- one added water molecule (whole or as two hydroxyls) in amorphous InGaZnO4 (cooled at 3 K/ps), at a site beside a void where it rests at charge 0 as two hydroxyls, with O bonded to Zn at 2.17 Å, In at 2.21 Å, Ga at 2.31 Å, and O bonded to Ga at 1.99 Å, In at 2.15 Å, Fermi level at the conduction band minimum, against water vapour: HISS (remark: a learned potential made the glass; not checked against measurements, and a related check on crystals missed; without dispersion; one site in one model) defect formation energy, q = 0 -1.01 eV